1. amorphous SiO2 with an areal OH density of 4.1 groups/nm², reaction O-H* + O-ZrCl3* → (O)2ZrCl2* + HCl (later ligand exchange; following O-H* + ZrCl4 → O-ZrCl3* + HCl; the grafted Zr is bonded to one O and one OH of the surface), 1.45 nm² supercell: HSE06-D3(BJ)//r2SCAN+rVV10 (remark: not checked against measurements; one patch of a glass that a learned potential made) reaction energy (to the separated products) 0.80 eV, reaction energy (to the adsorbed products, before desorption) 0.51 eV, desorption energy of the gaseous product 0.29 eV
2. fluorinated rutile SnO2(110), with 9.3 F per nm², top Sn atom (originally bonded to 5 O and 1 F) carrying 2 hfac (the surface has 2 F fewer), 1.29 nm² cell: r2SCAN+rVV10 (remark: a state may be metastable; crowded by its periodic images; sensitive to the slab's thickness) Bader charge of the Sn atom 2.67 e, total Bader charge of the ligands -1.19 e, outward displacement of the Sn atom 2.99 Å, length of the Sn atom's shortest bond to the surface 2.02 Å, number of the Sn atom's remaining bonds to the surface 2
3. germanium [Fd-3m], chlorine interstitial at the 30° Shockley partial, Burgers vector 1/6⟨112⟩, line along ⟨110⟩, glide plane (111), core structure: glide set, with its core atoms paired along the line, one defect per 16.1 Å of line: dielectric-dependent r2SCAN hybrid on r2SCAN geometries (remark: the same calculation in r2SCAN missed its lab check in Si; an electronic state is unsure) binding energy to the dislocation (positive if they attract, Fermi level at mid-gap, charge -1 at the core and +1 in the bulk) 2.29 eV
4. antipolar orthorhombic (Pbca) HfO2 with Y on 12.5% of the cation sites and compensating vacancies on 3.12% of the O sites, with the dopants filling adjacent cation planes in turn, normal to the polar phase's a axis, Hf28Y4O62 supercell, cell shape and volume relaxed to zero stress: DFT (PBEsol) (remark: not checked against measurements) energy relative to the polar Pca21 phase -7.7 meV per formula unit
5. TiAl3 [I4/mmm], Si on Al's site, the lowest of the inequivalent sites: optB86b-vdW on r2SCAN geometries (remark: not checked against measurements) solution energy (against bulk Si and bulk Al) -0.23 eV
6. Si substituting for Ti at the metastable form of the coincidence interface of C54 TiSi2(001) with N-terminated wurtzite AlN(000-1), 1 antisite per 0.79 nm², 4:9 surface-cell coincidence, twist 0.1°, AlN strain 2.5% and 1.9%, axes set so that a < b < c: r2SCAN meta-GGA (remark: not checked against measurements; an idealized interface, with no sites tried inside the AlN; the clean interface may be only metastable; the conductor would break within itself first; includes a transfer of charge that parted faces wouldn't have) free-surface segregation energy from a substitutional site in bulk TiSi2 (negative if bound) (antisite atom on the AlN fracture surface) -6.75 eV
7. SiH3N(C(CH3)(NCH3))(CH3) adsorbed on Ni/Si-terminated NiSi(010) (axes b < a < c): r2SCAN+rVV10//rev-vdW-DF2 (remark: the same calculation in rev-vdW-DF2 missed its lab check) adsorption energy (negative if bound) -2.50 eV, formation energy (against CH4(g), NH3(g), SiH4(g) and H2(g)) 2.37 eV
8. gaseous Ni(CO)2(SMe2), name: dicarbonyl(dimethyl sulfide)nickel: ωB97X-D3(BJ) Hirshfeld charge on the Ni atom -0.10 e, Hirshfeld charge on each carbonyl ligand -0.06 e, Hirshfeld charge on the dimethyl sulfide ligand 0.22 e
9. bcc Mo(110) roughened by a compact island of about half a monolayer of its own atoms, slab cell with in-plane area A = 112 Å^2: r2SCAN meta-GGA (remark: not checked against measurements) fraction of reflected electrons that keep their in-plane wavevector 0.30, fraction of electrons reflected into another band 0.42
10. amorphous Al2O3 on amorphous InGaZnO4, O atom (bonded to 1 Ga at 1.81 Å, 1 Zn at 1.88 Å and 1 In at 2.16 Å; 1.7 Å into the amorphous InGaZnO4 from the interface) in a stack: PBEsol ΔSCF on HSE06 geometries (remark: atoms' shifts narrowly missed their lab check; one small model of the interface) core-level O 1s binding-energy shift (relative to the mean line inside the amorphous InGaZnO4) -0.56 eV, initial-state part of the O 1s shift (relative to the mean line inside the amorphous InGaZnO4) -0.89 eV, final-state (screening) part of the O 1s shift (relative to the mean line inside the amorphous InGaZnO4) 0.33 eV
11. a-In–Ga–Zn–O with cation ratio In:Ga:Zn = 5:1:6, In atom (bonded to 5 O; 3.25 Å from the defect) at an O vacancy (charge 0; the missing O was bonded to 2 In and 2 Zn; nearest metals Zn at 1.7 Å, In at 1.8 Å, In at 2.0 Å, Zn at 2.4 Å and Zn at 3.1 Å): r2SCAN meta-GGA (remark: such values missed their lab check, which had only other elements; a learned potential made the glass) quadrupole coupling C_Q of ¹¹⁵In -155 MHz, field-gradient asymmetry η 0.58
12. antipolar orthorhombic (Pbca) Hf0.5Zr0.5O2 with Te on 3.12% of the cation sites, stress-free, one quasi-random Zr16Hf15TeO64 cell: r2SCAN meta-GGA (remark: not checked against measurements) energy relative to the polar Pca21 phase -8.1 meV per formula unit
13. bare Al(111), reaction HfCl4 → HfCl3* + Cl* (dissociative adsorption), 1.10 nm² cell: transition-state theory on r2SCAN+rVV10 (remark: this method missed its lab check on barriers) log10 of the rate constant of crossing the barrier in s⁻¹ (from the adsorbed state, 100 °C) 7.8, log10 of the rate constant of crossing the barrier in s⁻¹ (from the adsorbed state, 200 °C) 8.9, log10 of the rate constant of crossing the barrier in s⁻¹ (from the adsorbed state, 300 °C) 9.6, log10 of the rate constant of crossing the barrier in s⁻¹ (from the adsorbed state, 400 °C) 10.1
14. adsorbate-free Rh(111), Sn atom (bonded to 4 N, and to 2 Rh of the surface) of intact adsorbed Sn(NMe2)4, adsorbed at a surface density of 1.01 × 10¹⁴ per cm²: r2SCAN on r2SCAN+rVV10 geometries (remark: partly dissociated, with a bond stretched by over 18%; at best metastable, as a reacted form is lower) Bader charge of Sn (ground state) 1.70 e, Bader charge of Sn (with the core hole, counting its charge) 1.77 e, adsorbate's gain of Bader electrons with the core hole (which overstates the charge transfer) 0.91
15. zirconium trialuminide [Pm-3m], Al–Zr vacancy pair: r2SCAN + transition-state theory with r2SCAN vibrations (remark: this method missed its lab check on diffusion in compounds; a lower path may exist) log10 of the defect's own diffusion coefficient in cm²/s at 300 °C -22.6
16. amorphous organosilicate dielectric (SiCOH) containing one -CH3 group per silicon atom (simulated as Si22C22O33H66), reaction Si-CH3 + HCl → Si-Cl + CH4 of one molecule with one Si-CH3 bond, at one 1.85 Å bond picked for a low product, with the attacked Si bonded to 2 O and 2 C, and the leaving C to 3 H and 1 Si at angles of 110°, 111° and 112° to the bond, with the molecule beside it, before it reacts: r2SCAN+rVV10 (remark: the glass is a bond-switching model) distance from the attacked Si to the leaving C 1.86 Å, distance from the attacked Si to the molecule's Cl 3.94 Å, distance from the molecule's Cl to the transferred H 1.28 Å, distance from the leaving C to the transferred H 2.82 Å
17. bilayer of α-In2Se3-type Ga2S3 (fourfold side down) in AbBcA BaAcB stacking, atomic planes listed from the bottom, A/B/C for anions and a/b/c for cations: optB86b-vdW (remark: not checked against measurements; sensitive to the choice of valence shells) interlayer spacing between the facing atomic planes 3.099 Å
18. Cu3Au [Pm-3m], glide on (111) with slip vector 1/2[1-10], interplanar spacing at the slip plane 2.12 Å, 2% biaxial tensile strain in the slip plane: r2SCAN meta-GGA (remark: not checked against measurements) unstable stacking fault energy (also relaxed sideways) 322 mJ/m², fraction of the slip at the energy's maximum (also relaxed sideways) 0.73
19. intermediate in the aqueous cleavage of the Si-C bond of SiF3-CH3 (a cluster model of a low-k organosilicate) by HF2⁻, 1 further explicit water, etchant at 1 mol/L, associative path; at this point: adduct: ωB97M-V/SMD//B3LYP-D4 Si-C Wiberg bond order (bond to the leaving group) 0.78, intrinsic atomic orbital charge on the central Si 1.96 e, intrinsic atomic orbital charge on the leaving C -0.95 e
20. Ti(HN(CH3)2)(N(CH3)2)2(NH2)Cp adsorbed on N/Ti-terminated TiN(100): optB88-vdW//rev-vdW-DF2 (remark: the same calculation in rev-vdW-DF2 missed its lab check) formation energy (against Ti(s), CH4(g), NH3(g) and H2(g)) 7.15 eV
21. clean Si(001)-(2×1) surface, band of the rock of PH2 bonded to Ge (one mode per cell) at the reacting site after the step PH3(g) → PH2* + H* (at the two atoms of one dimer (bare Ge and bare Ge)), 2.4 nm² surface cell: DFT (PBEsol) (remark: not checked against measurements; the product may have lower forms; rough, from few k-points) infrared intensity (per cell, summed over both in-plane directions) 70 km/mol
22. AlHMe2 adsorbed on bare NiAl(110), coverage 1.08 per nm², intact: r2SCAN+rVV10 (remark: partly dissociated, with a bond stretched by over 18%) shortest bond from adsorbate Al to surface Ni 2.52 Å, shortest bond from adsorbate H to surface Ni 1.52 Å, largest change in Al-H bond length on adsorption 0.330 Å, largest change in Al-C bond length on adsorption 0.032 Å
23. gaseous WHF, name: fluorohydridotungsten: ωB97M-V//ωB97X-D3(BJ) (remark: not checked against measurements) vertical ionization energy 8.48 eV, adiabatic ionization energy 8.26 eV, vertical electron affinity 1.13 eV
24. gaseous CH3NHCH2CH2N(CH3)CH3, 10 Pa partial pressure, N2 buffer gas at 100 Pa: unimolecular rate theory on ωB97M(2)//PBE0-D3(BJ) (remark: the same calculation in ωB97M-V missed its lab check on main-group rates) log10 of an upper bound on the total one-step unimolecular decomposition rate in s⁻¹ (100 °C) -22.1, log10 of an upper bound on the total one-step unimolecular decomposition rate in s⁻¹ (200 °C) -13.0, log10 of an upper bound on the total one-step unimolecular decomposition rate in s⁻¹ (300 °C) -7.1, log10 of an upper bound on the total one-step unimolecular decomposition rate in s⁻¹ (400 °C) -2.9, temperature at which an upper bound on the total one-step unimolecular decomposition rate reaches 0.01 s⁻¹ 425 °C
25. missing oxygen atom in an amorphous InGaZnO4 network quenched at 270 K/ps, mean over sites, EF = E_CBM, vs. ½O2: HSE06 (relaxed in HSE06) (remark: a learned potential made the glass; not checked against measurements) formation energy (charge +2) 3.35 eV
26. beta-silicon nitride, manganese incorporated on the silicon sublattice (Mn_Si), charge -2, spin 5/2, about Cs symmetry, nucleus: Si with 4 N at 1.65 to 1.76 Å, 3.13 Å from the atom with the most spin, mean of 2 alike: DD-PBE0 on HSE06 geometries net spin on the atom (in its Voronoi cell) 0.014 electrons
27. AlN(10-10) with coadsorbed OH and H, one on each first-layer Al and N atom, respectively, Cl atom (no bond to the surface; accepting an H bond from N, accepting 2 H bonds from O) of reacted HCl (split into Cl (with no bond to the surface) and H (on O)), adsorbed at a surface density of 1.08 × 10¹⁴ per cm²: HSE06 ΔSCF on r2SCAN+rVV10 geometries (remark: its lab check passed, but had no case like this; the surface is metastable, as it has a lower form; other products may be lower) core-level Cl 2p3/2 binding energy (from the vacuum level of the adsorbate-free surface, calibrated to one measured line) 202.57 eV
28. formation of the Ta(OH)⁺/Cl⁻ ion pair in electron collisions with free TaCl(OH) molecules: PBE0-D3(BJ)//ωB97X-D3(BJ) (remark: not checked against measurements; a ground state's spin is unsure) thermochemical threshold energy at 0 K 8.47 eV
29. V_O in a-In-Ga-O (In:Ga = 2:1), sample #8, 180 atoms: HSE06 + transition-state theory with r2SCAN prefactors (remark: a learned potential made the glass; not checked against measurements; the highest saddle's energy is only estimated) log10 of the defect's diffusivity in cm²/s (charge +2, at 100 °C) -17.5, log10 of the defect's diffusivity in cm²/s (charge +2, at 200 °C) -14.1, log10 of the defect's diffusivity in cm²/s (charge +2, at 300 °C) -11.9, log10 of the defect's diffusivity in cm²/s (charge +2, at 400 °C) -10.4
30. layered hexagonal (held flat) GaN with La on 16.7% of the cation sites, clamped to the wurtzite phase's (0001) plane at +3% biaxial strain, one quasi-random Ga40La8N48 cell: r2SCAN+rVV10 (remark: not checked against measurements) lattice constant a 3.412 Å, lattice constant c 5.101 Å
31. amorphous HfO2 with 6.7 OH per nm², reaction [C4H9O3P]H* + HfCp(NMe2)3 → [C4H9O3P]Hf(C5H5)(NMe2)2* + HNMe2 (HfCp(NMe2)3 = (cyclopentadienyl)tris(dimethylamido)hafnium) at a full inhibitor layer of butylphosphonic acid (bound by BuPO3H2 + OH* → PC4H10O3* + H2O; 3.3 per nm²), less one molecule per cell,, 1.19 nm² cell: rev-vdW-DF2//r2SCAN+rVV10 (remark: not checked against measurements; one patch of a glass that a learned potential made) reaction energy (from the separated reactants to the adsorbed products) -0.96 eV, reaction energy (from the separated reactants to the separated products) -0.98 eV
32. vanadium [Im-3m], interstitial oxygen (O_i) diffusion: RPBE + harmonic transition-state theory on rescaled r2SCAN geometries and vibrations (remark: the same calculation in r2SCAN missed its lab check on diffusivities; run without spin, though r2SCAN would give the crystal moments) log10 of the diffusivity in m²/s (100 °C) -21.8, log10 of the diffusivity in m²/s (400 °C) -15.1, log10 of the diffusivity in m²/s (800 °C) -12.0, activation energy of diffusion (Arrhenius slope at 400 °C) 1.11 eV, log10 of the diffusion prefactor D0 in m²/s (400 °C) -6.7